Calculated properties

Q: What does r2SCAN meta-GGA give for Pt_Ir in FeIr3 (Pm-3m) (4.17% Pt substitution) (remark: doubtful)?
A: The total spin moment per cell is 30.34 μ_B and the largest atomic spin magnetic moment is 3.307 μ_B.

Q: What does SG4 give for the (001) surface of CdSnGe2O6 (C2/c) (7.9 Å film)?
A: The ionization energy is 5.2 eV.

Q: What does r2SCAN meta-GGA give for a thin film exposing the (001) face of Nb3WMo2 (≈14-Å-thick layer, film plane {110} in the underlying cubic frame, outermost Mo exchanged for Ta)?
A: The D(E) averaged from about 0.2 eV below to about 0.2 eV above EF is 0.762 states/eV per atom.

Task: estimate the r2SCAN meta-GGA result for As_Au in Nb3Au2 (I4/mmm) (1 in every 10 substituted).
Answer: D(E) averaged from about 0.4 eV below to about 0.4 eV above EF 0.575 states/eV per atom

Task: estimate the B3PW91 result for N_O (site 8 of 8) in MgSn3Zn4O8 (Pm) (1 in every 16 substituted) (remark: doubtful).
Answer: theoretical max. energy gap near EF 1.628 eV

Q: What does r2SCAN meta-GGA give for a neutral Te vacancy (site 2 of 6) in Mg2Zn5STe6 (R3m) (42-atom cell, from the pure elements)?
A: The energy of formation is 3.0 eV.

Q: What does HSE06+D3(BJ) give for As_S in Hf2TiSSe5 (P3m1) (1 in every 4 substituted) (remark: doubtful: it includes the strain energy of another functional's geometry)?
A: The substitution energy E_sub is 3.0 eV.

Q: What does r2SCAN+SOC give for Cu3SbS4 (Pmn2_1)?
A: The D(E) averaged from about 0.4 eV below to about 0.4 eV above EF is 0.207 states/eV per atom.